First-principles data

Crystal, Symmetry, Functional, Remark, Result
HfMo₂, Fd-3m, r2SCAN + SOC, not checked against measurements, squared Drude plasma energy 26.1 eV²
LaCu₂, P6/mmm, RPBE, not checked against measurements, "(ħω_p,a)² 28.1 eV²; cc component of the squared intraband plasma frequency, (ħω_p,cc)² 16.3 eV²"
CaCu₅, P6/mmm, DFT-PBEsol, not checked against measurements, "(ħω_p,a)² 32.7 eV²; cc component of the squared intraband plasma frequency, (ħω_p,cc)² 63.4 eV²"
A15 Mo₃Ge, -, DFT (r2SCAN), not checked against measurements, squared Drude plasma energy 33.8 eV²
Au₂TiAl, Fm-3m, RPBE, not checked against measurements; the lattice has imaginary phonons at 295 K in one or more functionals, squared Drude plasma energy 19.0 eV²
Li₂PdAl, F-43m, r2SCAN + SOC, not checked against measurements, squared Drude plasma energy 57.4 eV²
Ti₃B₄, Immm, DFT (r2SCAN), not checked against measurements, "(ħω_p,a)² 27.3 eV²; bb component of the squared intraband plasma frequency, (ħω_p,bb)² 12.2 eV²; cc component of the squared intraband plasma frequency, (ħω_p,cc)² 10.2 eV²"
V₂B₃, Cmcm, RPBE, not checked against measurements, "(ħω_p,a)² 19.1 eV²; bb component of the squared intraband plasma frequency, (ħω_p,bb)² 15.0 eV²; cc component of the squared intraband plasma frequency, (ħω_p,cc)² 24.3 eV²"